When ordered Ge<sub>0.75</sub>Si<sub>0.25</sub>Te (Pmn2<sub>1</sub>) is calculated with r2SCAN+rVV10 shifted to the HSE06 gap, the refractive index at 589 nm (along a) is 2.47, the refractive index at 589 nm (along b) is 3.22 and the refractive index at 589 nm (along c) is 6.45.
When MgZnS2 (Pmn21) is calculated with r2SCAN shifted to the HSE06 gap, the refractive index at 589 nm (along a) is 2.19, the refractive index at 589 nm (along b) is 2.18 and the refractive index at 589 nm (along c) is 2.20.
When ordered BaTe<sub>0.25</sub>Se<sub>0.75</sub> (I4/mmm) is calculated with r2SCAN+rVV10 shifted to the HSE06 gap, the refractive index at 589 nm (across c) is 2.39 and the refractive index at 589 nm (along c) is 2.38.
We ran r2SCAN+rVV10 shifted to the HSE06 gap on Rb3Bi2PuTe6 (C2/m) and found that its refractive index at 589 nm (perpendicular to the ab plane) is 2.71, its refractive index at 589 nm (along b) is 3.06 and its refractive index at 589 nm (along a) is 3.08.
We ran r2SCAN+rVV10 shifted to the HSE06 gap on C<sub>14</sub>H<sub>18</sub>Br<sub>2</sub>HgN<sub>2</sub> (P-1) and found that its refractive index at 589 nm (at 31° from c) is 1.69, its refractive index at 589 nm (at 20° from b) is 1.75 and its refractive index at 589 nm (at 24° from a) is 1.97.
We ran r2SCAN shifted to the HSE06 gap on ordered Ba<sub>0.75</sub>Sr<sub>0.25</sub>Si<sub>2</sub>O<sub>2</sub>N<sub>2</sub> (P1) and found that its refractive index at 589 nm (at 6° from c) is 1.82, its refractive index at 589 nm (nearly perpendicular to the ac plane) is 1.85 and its refractive index at 589 nm (nearly perpendicular to the bc plane) is 1.86.
We ran r2SCAN shifted to the HSE06 gap on KNaPuF6 (P-31c) and found that its refractive index at 589 nm (across c) is 1.43 and its refractive index at 589 nm (along c) is 1.40.
When C<sub>5</sub>H<sub>11</sub>N<sub>13</sub>O<sub>7</sub> (P-1) is calculated with r2SCAN+rVV10 shifted to the HSE06 gap, the refractive index at 589 nm (at 18° from a) is 1.47, the refractive index at 589 nm (at 18° from c) is 1.90 and the refractive index at 589 nm (at 30° from b) is 2.00.